DFT results

formula & case & theory & energy of the highest occupied orbital at an internuclear distance of 1.4 Å [eV] & energy of the highest occupied orbital at an internuclear distance of 1.5 Å [eV] & energy of the highest occupied orbital at an internuclear distance of 1.6 Å [eV] & energy of the highest occupied orbital at an internuclear distance of 1.8 Å [eV] & energy of the highest occupied orbital at an internuclear distance of 2 Å [eV] & energy of the highest occupied orbital at an internuclear distance of 2.2 Å [eV] \\
\hline
pair of neutral Mo and Lu atoms in vacuum & lowest-energy electronic state found & scalar-relativistic r2SCAN & -3.52 & -3.11 & -2.84 & -3.71 & -4.07 & -3.54 \\